[r2SCAN+rVV10] amorphous InGaZnO4 surface with 6.9 OH groups per square nanometer, reaction OH* + aniline → NHPh* + H2O (surface group's replacement), cell area 1.16 nm² (remark: one patch of a glass that a learned potential made): pre-reaction HOMO level of the slab relative to E_vac = -5.87 eV, E_LUMO of the slab vs. vacuum (before the step) = -4.00 eV
[r2SCAN+rVV10] SiO2(101) (α-cristobalite, 4.9 single silanols/nm²), reaction O-SnMe3* + NH3 → O-SnMe2(NH2)* + CH4 (co-reactant's ligand exchange; following O-H* + SnMe4 → O-SnMe3* + CH4; the grafted Sn is bonded to one O of the surface), cell area 1.63 nm²: pre-reaction HOMO level of the slab relative to E_vac = -6.98 eV, E_LUMO of the slab vs. vacuum (before the step) = -1.23 eV, highest occupied orbital energy E_HOMO of the reacted slab (vacuum level at zero, any gaseous product desorbed) = -6.65 eV, E_LUMO − E_vac of the slab after reaction, with any gaseous byproduct removed = -1.03 eV
[r2SCAN+rVV10] Si(111), with one Br on each top Si atom, etch step (*Si)3SiBr + HCl(g) → (*Si)2SiBrCl + *SiH (HCl breaking the Si-Si back bond), 1.15 nm² cell (remark: its k-points omit Γ, so the gap may be too wide): E_HOMO (slab, before reaction, vs. vacuum) = -5.68 eV, energy of the lowest unoccupied state of the initial slab, referenced to vacuum = -4.40 eV
[r2SCAN+rVV10] Ge(111), with one H on each top Ge atom, etch step (*Ge)SiH2Cl + HCl(g) → *GeH + SiH2Cl2(g) (HCl breaking the last Si-Ge back bond), 1.25 nm² cell (remark: its k-points omit Γ, so the gap may be too wide): E_HOMO (slab, before reaction, vs. vacuum) = -4.82 eV, energy of the lowest unoccupied state of the initial slab, referenced to vacuum = -3.33 eV, top of the slab's occupied states relative to vacuum at the end of the step, with any evolved gas removed = -4.69 eV
[r2SCAN+rVV10] β-Si3N4(0001) with 6.0 NH2 and 6.0 NH per nm², reaction N-H* + ZnMe2 → N-ZnMe* + CH4 (first ligand exchange), 1.50 nm² cell: pre-reaction HOMO level of the slab relative to E_vac = -4.24 eV, E_LUMO of the slab vs. vacuum (before the step) = -0.55 eV, μz(TS) − μz(initial surface) per cell with z pointing out of the surface = -0.49 e Å
[r2SCAN+rVV10] hydroxylated α-Al2O3(0001), with 15.3 bridging OH per nm², reaction O-H* + B(NMe2)3 → O-B(NMe2)2* + HNMe2 (first ligand exchange), 1.37 nm² cell: highest occupied orbital energy E_HOMO of the reacted slab (vacuum level at zero, any gaseous product desorbed) = -5.02 eV, E_LUMO − E_vac of the slab after reaction, with any gaseous byproduct removed = -0.66 eV, change in outward dipole moment per cell from the pre-reaction to the post-reaction surface (any gaseous product removed) = -0.06 e Å
[r2SCAN+rVV10] (100) surface of Si0.5Ge0.5 in the 2×1 reconstruction with one H at each end of every dimer, etch step (*Ge)2(*SiH)Ge• + SF4(g) → (*Ge)2(*SiH)GeF + SF3(g) (the dangling bond taking F from SF4), cell area 1.22 nm² (remark: its k-points omit Γ, so the gap may be too wide; one random arrangement of the alloy): E_HOMO (slab, before reaction, vs. vacuum) = -4.99 eV, energy of the lowest unoccupied state of the initial slab, referenced to vacuum = -4.10 eV